Simulation summary

## a-InGaZnO₄ cooled at a rate of 270 × 10¹² K/s, O atom (bonded to 2 In and 2 Zn; to 1 In and 2 Zn without the defect; 1.89 Å from the defect) at an O vacancy (charge 0; the missing O was bonded to 1 In, 1 Ga and 2 Zn; nearest metals Zn at 1.7 Å, Zn at 1.7 Å, Ga at 1.7 Å, In at 2.4 Å and In at 3.4 Å)
DFT-r2SCAN results
remark: not checked against measurements; a learned potential made the glass; includes a lasting rearrangement of the glass; with the core hole its sign may differ
O 1s BE shift (initial state only) vs. mean O BE of the defect-free film: 0.10 eV
O 1s BE shift (initial state only, same atom, defective minus pristine): 0.56 eV

## amorphous SiO₂ bearing 4.1 silicon-bound CH₃ groups per square nanometer, C atom (in C4F5; bonded to 3 C) of reacted hexafluorobutadiene (split into C5H3F5 (with CH3 from the slab, with no bond to the surface) and F (on Si)), adsorbate coverage of 0.69 per nm²
r²SCAN+rVV10 results
remark: one small patch, and a learned potential made the glass; other products may be lower
C-C bond length (min): 1.31 angstrom
longest C–C bond: 1.49 angstrom
vertical distance above the highest heavy atom of the adsorbate-free surface: 0.7 angstrom

## clean W(110), reaction Ti(NMe2)4 → C8H23N4Ti* + H* (by C-H scission; Ti(NMe2)4 = tetrakis(dimethylamido)titanium), at a gas pressure of 10 Pa, in a 1.13 nm² simulation cell
transition-state theory on rev-vdW-DF2//r²SCAN+rVV10 results
remark: this method missed its lab check on sticking probabilities
common logarithm of the net per-site reaction rate in s⁻¹ at 150 °C, competition from other reactions ignored: 4.2
common logarithm of the net per-site reaction rate in s⁻¹ at 250 °C, competition from other reactions ignored: 4.2
common logarithm of the net per-site reaction rate in s⁻¹ at 350 °C, competition from other reactions ignored: 4.1
common logarithm of the net per-site reaction rate in s⁻¹ at 450 °C, competition from other reactions ignored: 4.1

## bare Ru(0001), reaction C3H8ClSi* + H2O → SiMe3Cl + OH* at a full inhibitor layer of chlorotrimethylsilane (bound by SiMe3Cl → SiC3H8Cl* + ½ H2; 1.9 per nm²), 1.57 nm² cell, gas at 10 Pa
transition-state theory on rev-vdW-DF2//r²SCAN+rVV10 results
remark: r2SCAN+rVV10 missed its lab check on layers' densities and losses; a barrierless path may exist; some of the layer's molecules broke further as it was packed; the reference surface relaxed to a lower form; the surface rearranged as it relaxed
log10 of the reverse rate constant in s⁻¹ at 250 °C: 3.3
lg of the reactive collision probability at the surface at 250 °C: -11.9

## adsorbed OH on Si(110):H with every surface Si site bearing one H, associative (non-dissociative) adsorption at 0.80 nm⁻²
ωB97M-V//r²SCAN+rVV10 results
remark: not checked against measurements; a bond of the surface opens
adsorption energy E_ads (negative = exothermic): -2.17 eV

## monoclinic hafnium(IV) oxide (space group P2₁/c), N substituting for O neighboring a H interstitial, charge +1, spin 1/2, on the O site with 3 Hf at a mean 2.08 Å, about C1 symmetry, nucleus: N with 1 H at 1.03 Å and 3 Hf at 2.17 to 2.50 Å, part of the defect and with the most spin
r²SCAN on HSE06 geometries results
remark: this charge is never the stable one; the sign means little, as η is near 1
¹⁴N nuclear quadrupole coupling constant: 4.59 MHz